Calculated properties

RuCoAl<sub>2</sub> (I4/mmm), +2% [100] uniaxial strain by DFT-PBEsol -> total energy per atom referenced to zero strain 4.543 meV per atom, σ (uniaxial, tension positive) 6.027 GPa
t-HfO<sub>2</sub>, +2.4% [001] uniaxial strain by MACE-MPA-0+D3(BJ) (machine-learned potential) -> total energy per atom referenced to zero strain 5.254 meV per atom, σ (uniaxial, tension positive) 6.028 GPa
rock salt InN (Fm-3m), -1.6% [001] uniaxial strain by rSCAN -> total energy per atom referenced to zero strain 2.406 meV per atom, σ (uniaxial, tension positive) -3.922 GPa
Nb<sub>3</sub>VC<sub>2</sub> (P3m1), shear strain of +3% between the [1-100] and [11-20] directions by DFT (LDA) -> total energy per atom referenced to zero strain 5.305 meV per atom, shear stress σ<sub>s</sub> 4.450 GPa
WZ InAs, under biaxial strain of +1% in the (11-20) plane by PBE+D3 -> total energy per atom referenced to zero strain 1.738 meV per atom, mean in-plane stress σ<sub>∥</sub> (positive = tensile) 0.978 GPa
AgLiCl2 (R-3m), +1% uniaxial strain along [0001], other dimensions held by PBE+D3 -> total energy per atom referenced to zero strain 0.415 meV per atom, σ (uniaxial, tension positive) 0.670 GPa
Sc<sub>8</sub>AlInN<sub>10</sub> (P4/m), shear strain of +4.5% between the [110] and [001] directions by PET-OMat-S (machine-learned potential) -> total energy per atom referenced to zero strain 10.94 meV per atom, shear stress σ<sub>s</sub> 6.845 GPa
Cd<sub>4</sub>SeTe<sub>3</sub> (P3m1), under biaxial strain of -2% in the (0001) plane by MACE-MPA-0 (machine-learned potential) -> total energy per atom referenced to zero strain 5.980 meV per atom, mean in-plane stress σ<sub>∥</sub> (positive = tensile) -1.395 GPa
CdZn2S2Se (P3m1), -2.4% biaxial strain in the (0001) plane by MACE-MPA-0+D3(BJ) (machine-learned potential) -> total energy per atom referenced to zero strain 8.935 meV per atom, mean in-plane stress σ<sub>∥</sub> (positive = tensile) -2.767 GPa
Cd<sub>2</sub>ZnSeTe<sub>2</sub> (P3m1), under biaxial strain of +1.6% in the (10-10) plane by DFT-PBE (remark: doubtful: it includes the strain energy of another functional's geometry) -> total energy per atom referenced to zero strain -3.099 meV per atom
Na<sub>2</sub>SiO<sub>3</sub> (Cmc2<sub>1</sub>), under biaxial strain of +2.4% in the (010) plane by DFT-PBEsol -> total energy per atom referenced to zero strain 4.751 meV per atom, mean in-plane stress σ<sub>∥</sub> (positive = tensile) 2.571 GPa
NbO (Pm-3m), ε<sub>biax</sub> = +2% in the (001) plane, all other strains zero by MACE-MPA-0 (machine-learned potential) -> total energy per atom referenced to zero strain 17.52 meV per atom, mean in-plane stress σ<sub>∥</sub> (positive = tensile) 10.41 GPa
Zn<sub>3</sub>SSe<sub>2</sub> (I-4m2), -1% [001] uniaxial strain by DFT-PBEsol -> total energy per atom referenced to zero strain 0.377 meV per atom, σ (uniaxial, tension positive) -0.503 GPa
BaSrZr<sub>2</sub>O<sub>6</sub> (P4/mmm), under biaxial strain of +3.6% in the (001) plane by DFT-PBEsol (remark: doubtful) -> total energy per atom referenced to zero strain 37.85 meV per atom
InGaAl4N6 (Cm), -2.25% uniaxial strain along [100] by DFT-PBEsol -> total energy per atom referenced to zero strain 4.918 meV per atom, σ (uniaxial, tension positive) -6.027 GPa
Al<sub>4</sub>PAs<sub>2</sub>Sb (Pmm2), under biaxial strain of +2% in the (001) plane by PET-OMat-S (machine-learned potential) -> total energy per atom referenced to zero strain 6.092 meV per atom, mean in-plane stress σ<sub>∥</sub> (positive = tensile) 1.962 GPa
zinc blende BP (F-43m), uniaxial [110] strain of -3%, laterally clamped by DFT-PBE -> total energy per atom referenced to zero strain 13.76 meV per atom, σ (uniaxial, tension positive) -12.81 GPa
Cd2MnZnTe4 (Cm), +3% uniaxial strain along [100], other dimensions held by SevenNet-0+D3(BJ) (machine-learned potential) -> total energy per atom referenced to zero strain 5.266 meV per atom, σ (uniaxial, tension positive) 1.724 GPa
GaB<sub>2</sub>P<sub>3</sub> (Cmc2<sub>1</sub>), under biaxial strain of -1.2% in the (100) plane by DFT-PBEsol -> total energy per atom referenced to zero strain 4.687 meV per atom, mean in-plane stress σ<sub>∥</sub> (positive = tensile) -4.231 GPa
Ge<sub>2</sub>Si (P3m1), +0.75% [11-20] uniaxial strain by Tersoff (force field) -> total energy per atom referenced to zero strain 0.550 meV per atom, σ (uniaxial, tension positive) 1.083 GPa
GaAlP<sub>2</sub> (Pmn2<sub>1</sub>), ε<sub>biax</sub> = +3% in the (001) plane, all other strains zero by PET-OMAD-S+D3(BJ) (machine-learned potential) -> total energy per atom referenced to zero strain 19.86 meV per atom, mean in-plane stress σ<sub>∥</sub> (positive = tensile) 5.051 GPa
SiO<sub>2</sub> (P6<sub>2</sub>22), under biaxial strain of -1.5% in the (11-20) plane by BKS (force field) -> total energy per atom referenced to zero strain 4.440 meV per atom, mean in-plane stress σ<sub>∥</sub> (positive = tensile) -3.404 GPa
Cd<sub>5</sub>S<sub>3</sub>Se<sub>2</sub> (R3m), ε<sub>biax</sub> = +2% in the (0001) plane, all other strains zero by DFT-PBEsol -> total energy per atom referenced to zero strain 8.108 meV per atom, mean in-plane stress σ<sub>∥</sub> (positive = tensile) 2.396 GPa
InGa3O6 (Cm), +2% biaxial strain in the (010) plane by SevenNet-l3i5 (machine-learned potential) -> total energy per atom referenced to zero strain 7.724 meV per atom, mean in-plane stress σ<sub>∥</sub> (positive = tensile) 5.089 GPa